DFT results

At the GGA-PBEsol level, tetragonal AlPd6Te (space group P4/mmm, #123) (lattice parameters set to ScPd6Te values) shows a bulk modulus of 146 GPa.

According to rev-vdW-DF2, monoclinic ScSeF (space group C2/m, #12) has a bulk modulus of 72 GPa.

At the GGA-PBEsol level, Ti2MnPt2CuGa2 (space group P-4m2) shows a bulk modulus of 194 GPa.

At the MACE-MPA-0 (machine-learned potential) level, tetragonal BaMgAuSi2 (space group I-4m2, #119) shows a bulk modulus of 65 GPa.

At the HSE level, L12 ScIr3 (pressurized to 2 GPa) shows a bulk modulus of 280 GPa.

At the MACE-MPA-0 (machine-learned potential) level, K2TaRuO6 (space group Fm-3m) (remark: not the ground state) shows a bulk modulus of 166 GPa.

At the PET-OMat-S (machine-learned potential) level, K2PdS2 (space group Cmc21) shows a bulk modulus of 33 GPa.

At the PET-OMAD-S (machine-learned potential) level, trigonal MgZn2Bi2 (space group P-3m1, #164) shows a bulk modulus of 44 GPa.

At the r²SCAN level, rhombohedral Gd2Rh3Al (space group R-3m, #166) shows a bulk modulus of 134 GPa.

According to HSE, SrCuGa (space group P63/mmc) has a bulk modulus of 40 GPa.

According to PET-OMat-S (machine-learned potential), hR24-WB3 (space group R-3m) has a bulk modulus of 298 GPa.

According to HSE, orthorhombic CaLaGaSn (space group Amm2, #38) has a bulk modulus of 50 GPa.